V_O defect in a stack of a-HfO2 sandwiched between TiN(111) electrodes, with added O at an areal density of 5.2 nm⁻², in a-HfO2, 3.6 Å from the outermost atomic plane of the electrode at interface 1, coordinated by 4 Hf, 8.6×10¹³ cm⁻²
functional: LAK
remark: one site in one model; includes a wider rearrangement of the stack; only its sign was checked against measurements
change in electron barrier height, ΔΦB,n (positive = higher EWF): -0.06 eV